Simulation summary

compound & system & theory & remark & result \\
\hline
reaction Hf(NH3)Cp2Cl2* → Hf(HCl)(NH2)Cp2Cl* on Hf/N-terminated HfN(100) & - & optB88-vdW//rev-vdW-DF2 & the same calculation in rev-vdW-DF2 missed its lab check; the barrier may be far too high, as the path may not begin at the reactant's lowest pose; only an estimate, as no saddle converged & energy barrier for the surface reaction from the adsorbed initial state 2.13 eV \\
wurtzite ZnO containing 25 at.% calcium relative to total cations & (0001) film, +3% epitaxial strain, one Zn₃₆Ca₁₂O₄₈ SQS supercell & r2SCAN & not checked against measurements & √(C_33^D/ρ) 5.73 km s⁻¹ \\
amorphous oxide of Ga and Zn in the atomic ratio 1:2 & O atom (bonded to 1 Ga and 3 Zn at 1.85 to 2.23 Å), quenched structure 4, no defects & r2SCAN & such values missed their lab check; a learned potential made the glass & C_Q(¹⁷O) -1.94 MHz; electric field gradient asymmetry parameter 0.41 \\
interstitial H near the Si(001)/Si₂N₂O interface & depth of 4.5 Å in amorphous Si₂N₂O from interface 2, 1 N neighbor(s) in charge state +1, 1 N neighbor(s) in charge state -1 & HSE06 & one site in one model; its rebonding leaves an atom further out short of a bond; the H stays a proton, with its electrons on the stack's own atoms; its depth differs with its charge & net magnetic moment (spin only) in charge state -1 0.00 μ_B; minimum bond length at the H atom (H–N bond), charge state -1 1.014 Å; net atomic charge on the H atom from IAO population analysis, charge state -1 0.33 e \\
amorphous In-Ga-Zn oxide (In:Ga:Zn = 3:1:2) & Ga atom (bonded to 4 O; 2.92 Å from the defect) at an O vacancy holding two H (charge 0; as two H on metals; the missing O was bonded to 2 In, 1 Ga and 1 Zn; nearest metals In at 2.0 Å, In at 2.2 Å, Ga at 2.3 Å, Zn at 2.8 Å and Ga at 3.3 Å) & r2SCAN & such values missed their lab check; a learned potential made the glass; includes a lasting rearrangement of the glass & ⁷¹Ga quadrupole coupling constant (C_Q) -18.9 MHz; electric field gradient asymmetry parameter 0.42 \\
a-In–Ga–Zn–O with cation ratio In:Ga:Zn = 1:4:1 & O atom (bonded to 2 In and 1 Ga; 3.74 Å from the defect) at interstitial H (charge -1; as a hydroxyl; nearest metals Ga at 2.5 Å, Ga at 2.5 Å, Ga at 2.7 Å, Ga at 2.9 Å and Zn at 2.9 Å) & r2SCAN & not checked against measurements; a learned potential made the glass; metals trap two of the electrons, and in HSE06 such forms are almost never as stable as charge +1; includes a lasting rearrangement of the glass; without the cell's charged background, about 0.2 eV higher per unit of positive charge; with the core hole its sign may differ & initial-state chemical shift of the O 1s binding energy from its mean in the defect-free film -0.82 eV; O 1s binding energy shift in the initial-state approximation, relative to the same atom without the defect -1.22 eV \\
CoSi₂/Cl/CoSi₂ stack (fluorite (111) leads, both Si-terminated, 8.2 Cl atoms/nm²) & layers listed bottom to top, parallel close-packed rows, the two electrodes aligned & LAK + Landauer transport & the same calculation in r2SCAN missed its lab check on sharp joins of pure metals; an idealized interface; a lead's crystal is distorted beside the interface; a lower structure may exist & RA 116 fΩ m²; Landauer conductance per unit area 0.008553 ×10¹⁵ S/m² \\
Si-Ge bond oxidation in an aqueous medium with H₂O₂ as the oxidizing agent (SiGe represented by a SiH₂(GeH₃)-GeH₃ cluster) & without additional explicit water molecules, one-step (concerted) oxidation, etchant at 1 M & DLPNO-CCSD(T)/CBS//B3LYP-D4 plus ωB97M-V/SMD solvation & this method missed its lab check; another saddle is lower in this method; ωB97M-V's barriers for Ge and SiGe are far above those from measured etch rates & Gibbs energy of activation at 25 °C taken as the largest increase from the reactants or any preceding minimum 173.7 kJ mol⁻¹; log10 of the Eyring rate constant per bond (s⁻¹) at 25 °C and 1 M etchant -17.6 \\
vacancy-compensated C-doped ZrO₂ in the antipolar Pbca phase (anion sites 1.56% C, O sites 1.56% vacant) & Zr₃₂CO₆₂ cell at its equilibrium lattice parameters & HSE06 on r2SCAN+rVV10 geometries & not checked against measurements & highest occupied state relative to that of the ferroelectric Pca2_1 phase (anion alignment) 0.10 eV; CBM relative to the polar Pca21 phase's CBM, anion-aligned -0.24 eV \\
Mo(acac)3* → Mo(acac)2* + acac* on Si-precovered Mo(110) (11.4 Si/nm²) & 1.75 nm² cell, acac: acetylacetonate & harmonic transition-state theory on optB88-vdW//rev-vdW-DF2 & the same calculation in rev-vdW-DF2 missed its lab check on clean surfaces' barriers; the barrier may be far too high, as the path may not begin at the reactant's lowest pose; the path may rise further; only an estimate, as no saddle converged; may be too fast, as any rise to the separated fragments isn't counted & log10(k_f/s⁻¹) at 200 °C 1.4; log10(k_f/s⁻¹) at 300 °C 3.5; log10(k_f/s⁻¹) at 400 °C 5.1; log10 of the reaction probability per incident gas molecule at 300 °C -3.0 \\
polar orthorhombic (Pca21) Hf₀.₅Zr₀.₅O₂ with Y on 12.5% of the cation sites and compensating vacancies on 3.12% of the O sites & Hf₁₄Zr₁₄Y₄O₆₂ SQS supercell, one configuration, matched to the polar phase's (001) plane at 0% biaxial strain, own lowest-energy orientation & r2SCAN+rVV10 & not checked against measurements & calculated band gap (counting any defect levels) 4.19 eV \\
F on O's site in amorphous In-Ga-Zn oxide (In:Ga:Zn = 3:2:1) & at an O site originally bonded to Ga at 1.85 Å, Ga at 1.97 Å, In at 2.25 Å, In at 2.63 Å & DD-PBE0 & a learned potential made the glass; not checked against measurements; one site in one model & Fermi level, counted upwards from the conduction band minimum, at which the ion takes two electrons and parts into a neutral O vacancy and a distant ion (charge +1) 0.22 eV \\
a-In–Ga–Zn–O with cation ratio In:Ga:Zn = 1:3:2 & O atom (bonded to 1 In and 2 Ga at 1.85 to 2.15 Å), quenched structure 6, no defects & HSE06 on r2SCAN geometries & such values missed their lab check; a learned potential made the glass & C_Q(¹⁷O) 5.13 MHz \\
CH2CH2OH adsorbed on Ru(0001) precovered with 1.9 (Cp) per nm² & 1.59 nm² cell & RPBE//rev-vdW-DF2 & the same calculation in rev-vdW-DF2 missed its lab check on clean surfaces & energy of formation from CH₄(g), H₂O(g) and H₂(g) 2.83 eV \\
surface step CHC(O)CCHO* + O* → CC(O)CCHO* + OH* on the (100) face of iridium & - & rev-vdW-DF2 & not checked against measurements & reaction energy with each species adsorbed separately 0.28 eV \\
the reaction MoI4* + SiCl3* → MoI3* + SiCl3I* on Si-terminated Mo5Si3(110) & - & optB88-vdW//rev-vdW-DF2 & the same calculation in rev-vdW-DF2 missed its lab check; only an estimate, as no saddle converged & transition-state energy relative to the separately adsorbed reactants 2.55 eV \\